Simulation summary

Calculations on a sheet of SnSSe (Cm) (layer count 2) with vdW-DF-C09 (remark: doubtful) yield an ionisation energy of 6.15 eV.